Simulation summary

* BaCuScTe3 in Cmcm, (011) surface, ending in Cu over 2 Te, from the bulk band edges: HSE06 ionization potential (IP) 5.09 eV